According to PBEsol, the Ga1 Mn1 Ni2(100) surface [I4/mmm, no. 139] (3.7 Å film) has a magnetization M of 1.12 μ_B/atom.
According to PBE+D3(BJ), a sheet of HfSSe [P3m1] (2 layers) has an IP of 5.68 eV.
According to PBEsol, Be2 Cd1 Se1 Te3 Zn1 [Cm, no. 8] has a density ρ of 5.532 g/cm^3, a nearest-neighbor distance averaged over all atoms of 2.408 Å, a length of lattice vector a of 13.51 Å, a b-axis lattice constant of 4.109 Å, a c-axis length of 7.201 Å and a conventional-cell β of 99.00 deg.
According to HSE06, a 2D form of Hf1 S4 Ti1 [P2/m, no. 10] (2 layers) has an IP of 6.48 eV.
According to PBEsol, the Al1 Ga1 P2(112̄0) surface [P3m1, no. 156] (7.7 Å film) has a γ_surf of 0.83 J/m2.
According to r2SCAN, the Ag1 Cu6(001) surface [C2/m, no. 12] (11.5 Å film) has a γ_surf of 1.89 J/m2.
At the PBEsol level, As1 Co1 Li1 [P4/nmm, no. 129] shows a length of lattice vector a of 3.691 Å, a c-axis length of 6.068 Å, a density ρ of 5.656 g/cm^3, a nearest-neighbor distance averaged over all atoms of 2.431 Å and a minimum interatomic distance of 2.318 Å.
At the PBEsol level, Ge1 Si5 [P1̄, no. 2] shows a length of lattice vector a of 3.876 Å, a b-axis lattice constant of 6.715 Å and a c-axis length of 10.24 Å.
According to r2SCAN+SOC, Ti at the Nb position (site 2 of 3) in C3 Nb3 Ta1 [R3m, no. 160] (under +1.5% of biaxial strain in the (0001) plane (on the ordered crystal's own axes), 1 in 12) has an electronic DOS in a window of about ±0.4 eV centered on the Fermi energy of 0.403 states/eV per atom.
At the PBE+U level, a neutral missing Cs atom (site 2 of 2) in Au1 Cs6 Cu1 O2 [P6̄m2, no. 187] (30-atom cell) shows a net spin magnetization integrated over the cell of 1 Bohr magnetons and a maximum site-projected spin moment of 0.244 Bohr magnetons.
At the PBEsol level, a thin (001)-oriented layer of Au1 Cu5 (about 13 Å thick ({111} on the underlying cubic axes), with Zn for the outermost Cu) shows a work function φ of 4.58 eV.
According to PBEsol, the NaCl-type potassium hydride(001) surface (11.2 Å film) (remark: doubtful: the cell, or its vacuum, may be too small for this result) has an E_vac − E_CBM of 0.71 eV.
According to PBE, the (010) surface of CaF2 [Pnma] (3.6 Å film) (remark: doubtful: it includes the strain energy of another functional's geometry) has a γ_surf of 0.27 J/m2. Experiment gives CaF2 (phase not stated) a surface energy of 0.45 J/m² (78 K).
At the r2SCAN level, LiAgBi2I8 [C2/m] shows a ΔEf of -0.78 eV/atom.
According to HSE06@PBE, the Ge2 N4 Si1(010) surface [P2₁/m, no. 11] (7.5 Å film) has a calculated bandgap of 2.22 eV.
At the MACE-MPA-0 (machine-learned potential) level, the Pb1 Sn1 Te2(010) surface [C2/m, no. 12] (9.2 Å film) shows a γ_surf of 0.18 J/m2.
At the GFN1-xTB (tight binding) level, C3 Ge1 Si4 [P3m1, no. 156] (remark: doubtful: the cell and its end members may not have kept one structure) shows an energy of mixing ΔE_mix (reference states: SiC and SiGe, both in space group P63mc) of 177.6 meV per atom.
At the PBE level, Br2 Cl1 Cs1 Ge1 [Cm, no. 8] shows an energy of mixing ΔE_mix (reference states: CsGeCl₃ and CsGeBr₃, both in space group R3m) of 1.006 meV per atom.
According to r2SCAN, a neutral Ga interstitial in Al1 Ga2 In3 N6 [Cm, no. 8] (36-atom cell) has a maximum host-atom displacement Δr_max of 0.262 Å.
According to rev-vdW-DF2, a 2D form of Nb1 S5 Se1 W2 [Cm, no. 8] (1 layer) has an electronic DOS in a window of about ±0.2 eV centered on the Fermi energy of 0.366 states/eV per atom.
According to PBE, the (001) surface of alpha-cristobalite SiO2 [P43212] (7.1 Å film) has a γ_surf of 1.90 J/m2. In experiments on SiO2 (amorphous), the mean surface energy is 0.26 J/m² (siloxane (Si-O-Si) surface).
According to LDA, the 3C-carborundum(110) surface (4.7 Å film, hydrogen-capped) has an IP of 5.40 eV.
According to RPBE, Cu12 Ge1 Si1 Sn2 [Fmm2, no. 42] (remark: doubtful: it includes the strain energy of another functional's geometry) has a ΔEf of 0.02 eV/atom.
According to LDA, the (001) surface of CaGe [Cmcm] (7.9 Å film) has a γ_surf of 0.95 J/m2.
According to PBEsol, a thin (001)-oriented layer of B4 Co2 Mo1 (about 12 Å thick, with Mn for the outermost Co) has a magnetization M of 0.14 μ_B/atom.
According to r2SCAN+D4, the Hg1 Mg1 Se1 Te1(112̄0) surface [R3m, no. 160] (11.2 Å film) has an E_vac − E_CBM of 4.09 eV.
At the PBEsol level, S1 Sb4 Se2 Te3 [Cm, no. 8] (remark: doubtful: the cell and its end members may not have kept one structure) shows an energy of mixing ΔE_mix (reference states: Sb₄S₃Te₃ and Sb₄Se₃Te₃, both in space group Cm) of 16.73 meV per atom.
According to optB88-vdW, the Ag1 Co1(112̄0) surface [P6̄m2, no. 187] (7.9 Å film) has a magnetization M of 0.79 μ_B/atom.
At the r2SCAN level, the CsCl-type CoFe(110) surface (7.9 Å film) shows a work function φ of 4.94 eV.
According to PBE, Cl at the O position in rutile (titanium(IV) oxide) (1 in 16) (remark: doubtful: it includes the strain energy of another functional's geometry) has an energy of substitution of 2.98 eV.
At the PBE level, the (11-20) surface of NiRu [R-3m] (6.6 Å film) shows an electronic DOS in a window of about ±0.2 eV centered on the Fermi energy of 1.806 states/eV per atom.
According to PBE, a neutral H interstitial defect in H-phase Ti₂AlN (32-atom cell) has a maximum host-atom displacement Δr_max of 0.083 Å.